Simulation summary

Compound	Symmetry	Theory	Result
Al₄Ru₅W	#123	PET-OMAD-S (machine-learned potential)	lowest zone-centre optic mode frequency (negative when imaginary) 72.07 cm-1
SnMnSr	#129	GAM	maximum site-projected spin moment 4.155 μ_B